Simulation summary

FeGe53 [F-43m] | r2SCAN meta-GGA | site magnetic moment (max.): 3.08 μ_B | magnetic polarization J: 0.00 T | abs(P(E_F)): 0.00 % | energy gain of the FM state over the most stable alternative spin configuration: -15 meV per magnetic atom
MgS2O7 [P212121], (100) surface | r2SCAN meta-GGA | ionization energy: 8.7 eV
Ti3NbC2 [R-3m] | DFT-LDA | volume per atom: 13 Å^3/atom
orthorhombic CaTiO3 | r2SCAN meta-GGA | ε_∞ (r2SCAN): 5.62; vs experimental value: electronic permittivity = 6 (from n squared)
PrMnO4 [P21/c] | r²SCAN+rVV10 | CBM effective mass: 3.98 mₑ
A-type La2O3 | r2SCAN meta-GGA | high-frequency dielectric constant: 4.45 | lowest Γ-point optical vibrational wavenumber: 102 cm⁻¹ | maximum zone-center phonon frequency with LO-TO splitting: 558 cm⁻¹; vs experimental value: electronic permittivity = 4 (refractive index squared)
(151) MnCoB3 surface [Cmcm] | r2SCAN meta-GGA | γ_surf: 2.1 J/m2
Pb2Cu(BO3)2 [P21/c] | r2SCAN meta-GGA (remark: the magnetic order is undecided) | total magnetic moment per atom: 0.1 μB/atom
RhPt2 [Immm] | r2SCAN meta-GGA | bulk modulus B_0: 246 GPa
Ti5Si [R32] | DFT-LDA | volume per atom: 15 Å^3/atom
Ca16Cr15SeO48 [P-1] | r²SCAN+U | computed energy gap: 0.4 eV
BaLa3Sc4O11(OH) [Pm] | r²SCAN+U ΔSCF, scaled to measurement | estimated energy of the first Ce³⁺ 4f–5d absorption band: 3.72 eV
(331) L21 Ni2NbGa surface, spin-restricted | r²SCAN+rVV10 | γ_surf: 2.4 J/m2
(10-11) 6H-Ba3InRu2O9 surface | r2SCAN meta-GGA (remark: may be polar) | γ_surf: 1.0 J/m2
InSe [I4/mmm] | r²SCAN+rVV10 | E_form: -0.6 eV per atom; vs experimental value: InSe (phase not stated): formation enthalpy = -28 kcal/mol (298 K)
(110) AgAlTe2 surface [I-42d] | r2SCAN meta-GGA (remark: on (110), C next to Al, H to Te) | CH4 dissociated-state energy with the fragments next to each other (r2SCAN meta-GGA): 0.63 eV
TiGa3 [Pm-3m] | r2SCAN meta-GGA | bulk modulus B_0: 105 GPa
scheelite-type SrMoO4 [I41/a] | evGW0 | computed energy gap: 6.6 eV
(001) DyBi2O4Cl surface [P4/mmm] | r2SCAN meta-GGA (remark: 4f levels left out) | ionization energy: 6.9 eV
LiLa12Ag3Ge4S28 [P3] | r²SCANh | total magnetic moment per atom: 0.0 μB/atom
Na3Sr2SbO6 [Fddd] | r2SCAN meta-GGA | G-modulus: 36 GPa | Young's modulus E: 93 GPa
Cr3TiTe8 [P-3m1] | r²SCAN+rVV10 | volume per atom: 26 Å^3/atom
CaTi2F10 [P21/m] | PBE0 | total magnetic moment per atom: 0.0 μB/atom
(001) MgZr6N surface [P-1] | r2SCAN meta-GGA | γ_surf: 1.6 J/m2